We ran r²SCAN+rVV10 on the (101) surface of CrSbSe3 (Pnma) (ending in Sb over half a plane of Se and Se, from the bulk band edges) and found that its electron affinity is 3.4 eV.
When the (110) surface of Cd2BeO3 (Cmc21) (ending in CdBeO over O, from the bulk band edges) is calculated with HSE06, the electron affinity is 4.3 eV.